non-crystalline SiO2 with 4.1 surface OH groups per square nanometer, reaction O-H* + Ru(dmpd)2 → O-Ru(dmpd)* + Hdmpd (Ru(dmpd)2 = bis(2,4-dimethylpentadienyl)ruthenium) at a full inhibitor layer of bis(dimethylamino)dimethylsilane (bound by SiMe2(NMe2)2 + H* → SiC4H12N* + C2H7N; 2.1 per nm²), surface cell area 1.45 nm², p = 10 Pa by transition-state theory on optB88-vdW//r²SCAN+rVV10 (remark: not checked against measurements; one patch of a glass that a learned potential made; the separated products may be too high; the slab has a lower form; with estimated vibrations) → Arrhenius activation energy for desorption of the gaseous product at 250 °C 0.97 eV, log10 of the first-order rate constant for desorption of the gaseous product in s⁻¹ at 250 °C 10.4